Computed values

According to r2SCAN, La₃Pt₂Sn₇ (Cmmm) has a L* of 80, a redness (a*) of 1, a b* value of 1 and a CIELAB chroma of 1.
According to r2SCAN, La₂ScHfP₄ (P2/m) has a L* of 68, a redness (a*) of -1, a b* value of -1 and a CIELAB chroma of 2.
At the r2SCAN+rVV10 level, RhAuBi₄ (C2/c) shows a L* of 80, a redness (a*) of 1, a b* value of 1 and a CIELAB chroma of 1.
At the r2SCAN level, SrMgZn₁₁ (C2/m) shows a L* of 90, a redness (a*) of 0.00, a b* value of 0.00 and a CIELAB chroma of 0.00.
According to r2SCAN, LaCu₂SnSb (P4/nmm) has a L* of 78, a redness (a*) of -1, a b* value of 1 and a CIELAB chroma of 2.
At the r2SCAN level, TiTa₃Mo₂ (P4/mmm) shows a L* of 78, a redness (a*) of 2, a b* value of 3 and a CIELAB chroma of 4.
At the r2SCAN+rVV10 level, La₃AlSe₂ (Immm) shows a L* of 67, a redness (a*) of 2, a b* value of 10 and a CIELAB chroma of 11.
At the r2SCAN level, La₃Ru₂Ga₃ (C2/m) shows a L* of 79, a redness (a*) of 0.00, a b* value of 3 and a CIELAB chroma of 3.
At the r2SCAN level, HfPtIn (P-62c) shows a L* of 79, a redness (a*) of -3, a b* value of 4 and a CIELAB chroma of 5.
At the r2SCAN level, Ag2TeO4 (Pbam) shows a L* of 46, a redness (a*) of 4, a b* value of 0.00 and a CIELAB chroma of 4.
At the r2SCAN level, Sc₃NbPd₁₂ (P4/mmm) shows a L* of 80, a redness (a*) of 1, a b* value of -5 and a CIELAB chroma of 5.
According to r2SCAN+rVV10, La₂PdPtSb₂ (P3m1) has a L* of 73, a redness (a*) of 7, a b* value of 5 and a CIELAB chroma of 9.
At the r2SCAN level, Zn₃InGa₂ (C2/m) shows a L* of 93, a redness (a*) of 0.00, a b* value of -1 and a CIELAB chroma of 1.
At the r2SCAN level, Ca₂Mg₆Zn (C2/m) shows a L* of 90, a redness (a*) of 1, a b* value of 2 and a CIELAB chroma of 3.
According to r2SCAN, TiRhPd (P6₃/mmc) has a L* of 83, a redness (a*) of -2, a b* value of 3 and a CIELAB chroma of 3.
According to r2SCAN, MgRh₂Ga₂ (P4/mbm) has a L* of 76, a redness (a*) of 0.00, a b* value of 4 and a CIELAB chroma of 4.